We ran PBE0-D3(BJ)//ωB97X-D3(BJ) on the gas-phase reaction Al(CH3)3 + HOSiH2OSiH2OH → Al(OSiH2OSiH2OH)(CH3)2 + CH4 (second reactant: a molecular model of a pair of neighbouring silanols; surface modeled: silica) (remark: not checked against measurements; the new group bends back onto the metal, which a surface may not allow) and found that its reaction enthalpy at 298 K is -222.2 kJ/mol.
When CH3CCH(a) → CH3CC(a) + H(a) on the Si-terminated (111) face of CoSi2 is calculated with optB88-vdW//rev-vdW-DF2 (remark: not checked against measurements), the reaction energy (each species adsorbed separately) is 0.84 eV.
We ran DFT (PBEsol) on Si randomly substituted for W in WC in #187 (concentration 6% on the tungsten sublattice, 2.9 per 100 sites overall) and found that its shortest distance from Si to the nearest Si is 4.07 Å, its shortest distance from Si to the nearest W is 2.66 Å, its shortest distance from Si to the nearest C is 2.03 Å, its shortest distance from W to the nearest W is 2.80 Å, its shortest distance from W to the nearest C is 2.09 Å and its shortest distance from C to the nearest C is 2.66 Å.
We ran RPBE on r²SCAN geometries on Al_Ti in a-Ru50Ti50 (site-averaged) (remark: not checked against measurements; a learned potential made the glass; only 1 site gave a value) and found that its substitution energy (against bulk Al and bulk Ti) is -0.27 eV.